| Formula | Symmetry | Method | Result |
|---|---|---|---|
| Ni2FeV3(PO4)6 | P1, triclinic | r2SCAN+U | average Bader charge of Ni 1.46 e; average Bader charge of Fe 2.07 e; average Bader charge of V 2.24 e; average Bader charge of P 3.90 e; average Bader charge of O -1.46 e |
| Sr3Pd4Zn4 | I-43m | DFT-r2SCAN | average Bader charge of Sr 1.36 e; average Bader charge of Pd -0.88 e; average Bader charge of Zn -0.14 e |
| CaLa2CBi | P4/mmm, tetragonal | r2SCAN+rVV10 | average Bader charge of Ca 1.32 e; average Bader charge of La 1.35 e; average Bader charge of C -2.11 e; average Bader charge of Bi -1.92 e |
| Rb3AuF8 | P63mc, hexagonal | DFT-r2SCAN | average Bader charge of Rb 0.91 e; average Bader charge of Au 2.19 e; average Bader charge of F -0.61 e |
| C9H10N2O | P-1, triclinic | r2SCAN+rVV10 | average Bader charge of C 0.30 e; average Bader charge of H 0.11 e; average Bader charge of O -1.19 e; average Bader charge of N -1.33 e |
| Mg3Au2Zn9 | Immm | DFT-r2SCAN | average Bader charge of Mg 1.58 e; average Bader charge of Au -1.24 e; average Bader charge of Zn -0.25 e |
| Rb2BaAcF8 | I-4m2, tetragonal | DFT-r2SCAN | average Bader charge of Rb 0.91 e; average Bader charge of Ba 1.74 e; average Bader charge of Ac 2.48 e; average Bader charge of F -0.76 e |
| Y8ZnTe4S3 | R-3m, rhombohedral | r2SCAN+rVV10 | average Bader charge of Y 1.66 e; average Bader charge of Zn -2.20 e; average Bader charge of Te -1.45 e; average Bader charge of S -1.76 e |
| Rb3Mn2Br7 | I4/mmm, tetragonal | r2SCAN+U+rVV10 | average Bader charge of Rb 0.87 e; average Bader charge of Mn 1.36 e; average Bader charge of Br -0.76 e |
| Y3Rh4Sn | R-3m, rhombohedral | DFT-r2SCAN | average Bader charge of Y 1.63 e; average Bader charge of Rh -1.27 e; average Bader charge of Sn 0.19 e |
| Tb3CuGeSe7 | P63, hexagonal | DFT-r2SCAN | average Bader charge of Tb 1.90 e; average Bader charge of Cu 0.27 e; average Bader charge of Ge 1.03 e; average Bader charge of Se -1.00 e |
| BaAgPuSe3 | Cmcm, orthorhombic | r2SCAN+rVV10 | average Bader charge of Ag 0.13 e; average Bader charge of Ba 1.47 e; average Bader charge of Pu 1.71 e; average Bader charge of Se -1.10 e |
| Sr3Ca4Sn3N2 | Cmmm, orthorhombic | DFT-r2SCAN | average Bader charge of Sr 1.32 e; average Bader charge of Ca 1.35 e; average Bader charge of Sn -1.76 e; average Bader charge of N -2.04 e |
| Nb3MoO8 | Cm | r2SCAN+U | average Bader charge of Nb 2.59 e; average Bader charge of Mo 2.03 e; average Bader charge of O -1.23 e |
| ordered Au3In0.5Al1.5 | P21/m, monoclinic | DFT-r2SCAN | average Bader charge of Au -1.09 e; average Bader charge of In 0.73 e; average Bader charge of Al 1.95 e |
| TlCuZrF7 | Cmcm, orthorhombic | r2SCAN+U | average Bader charge of Tl 0.92 e; average Bader charge of Cu 1.50 e; average Bader charge of Zr 2.88 e; average Bader charge of F -0.76 e |
| LaErS3 | Pnma, orthorhombic | DFT-r2SCAN | average Bader charge of La 1.94 e; average Bader charge of Er 1.97 e; average Bader charge of S -1.30 e |
| C22H32N2NiO10 | P1, triclinic | r2SCAN+rVV10 | average Bader charge of N -1.08 e; average Bader charge of H 0.20 e; average Bader charge of Ni 1.27 e; average Bader charge of C 0.31 e; average Bader charge of O -1.24 e |
| Cu2NbSe4 | P-42m, tetragonal | r2SCAN+rVV10 | average Bader charge of Cu 0.38 e; average Bader charge of Nb 1.62 e; average Bader charge of Se -0.60 e |
| Pd5Te2 | C2/c | DFT-r2SCAN | average Bader charge of Pd -0.12 e; average Bader charge of Te 0.31 e |
| UGa3 | Pm-3m, cubic | DFT-r2SCAN | average Bader charge of U 1.16 e; average Bader charge of Ga -0.39 e |
| Na2CeSnSe4 | P2/m, monoclinic | r2SCAN+rVV10 | average Bader charge of Na 0.85 e; average Bader charge of Ce 1.82 e; average Bader charge of Sn 1.09 e; average Bader charge of Se -1.15 e |
| HfZr4Ru | C2/m, monoclinic | DFT-r2SCAN | average Bader charge of Hf 0.53 e; average Bader charge of Zr 0.49 e; average Bader charge of Ru -2.48 e |
| Zr3NbBi | C2/m, monoclinic | DFT-r2SCAN | average Bader charge of Zr 0.69 e; average Bader charge of Nb -0.80 e; average Bader charge of Bi -1.28 e |